{"formula": "Ag3(SO4)F", "sg": "P-43m", "xc": "HSE", "computed band gap [eV]": 2.6}
{"formula": "ScPaTi2O8", "sg": "I-4", "xc": "r²SCAN", "computed band gap [eV]": 3.3}
{"formula": "Cu2NbAl", "sg": "P4/mmm", "xc": "r²SCAN", "computed band gap [eV]": 0.0}
{"formula": "Sc6Ge2Se3S", "sg": "C2/m", "xc": "HSE", "computed band gap [eV]": 0.0}
{"formula": "Ru2Ge", "sg": "Pnma", "xc": "HSE", "computed band gap [eV]": 0.0}
{"formula": "CrCmO4", "sg": "I4_122", "xc": "r2SCAN+U", "computed band gap [eV]": 0.4}
{"formula": "thortveitite-type In2Si2O7", "xc": "HSE", "computed band gap [eV]": 4.7}
{"formula": "Sr3ZnNb2O9", "sg": "P-3m1", "xc": "HSE", "computed band gap [eV]": 4.3}
{"formula": "Ba2MnO4", "sg": "I4/mmm", "xc": "HSE", "computed band gap [eV]": 1.7}
{"formula": "RbUCl5", "sg": "C2/c", "xc": "HSE", "computed band gap [eV]": 3.4}
{"formula": "C2H2CuN3", "sg": "P-1", "xc": "r2SCAN+rVV10", "computed band gap [eV]": 2.1}
{"formula": "CsPrTiSe4", "sg": "P2_1/m", "xc": "HSE", "remark": "4f levels left out", "computed band gap [eV]": 2.5}
{"formula": "C10H7F3N2O2", "sg": "P2_1", "xc": "r2SCAN+rVV10", "computed band gap [eV]": 2.9}
{"formula": "Y3CTe2", "sg": "Immm", "xc": "r2SCAN+rVV10", "computed band gap [eV]": 0.0}
{"formula": "Eu2W3O12", "sg": "C2/c", "xc": "HSE", "computed band gap [eV]": 3.3}
{"formula": "Cs3RbAg2Sb2", "sg": "Pm", "xc": "r2SCAN+rVV10", "computed band gap [eV]": 1.3}
{"formula": "CaPdAg4", "sg": "F-43m", "xc": "r²SCAN", "computed band gap [eV]": 0.0}
{"formula": "Y4PdTeSe2", "sg": "P2/m", "xc": "HSE", "computed band gap [eV]": 0.0}
{"formula": "Ag2InBi2", "sg": "P2_1/m", "xc": "HSE", "computed band gap [eV]": 0.0}
{"formula": "Tl2Cr2GeSe6", "sg": "C2/m", "xc": "HSE", "computed band gap [eV]": 0.5}
{"formula": "Sc2Ru3Ir", "sg": "P6_3/mmc", "xc": "r²SCAN", "computed band gap [eV]": 0.0}
{"formula": "Ba3GeO5", "sg": "R3m", "xc": "HSE", "computed band gap [eV]": 4.1}
{"formula": "TaNbVW", "sg": "Pmmm", "xc": "r²SCAN", "computed band gap [eV]": 0.0}
{"formula": "Cs2TlSc3F12", "sg": "R-3m", "xc": "HSE", "computed band gap [eV]": 6.6}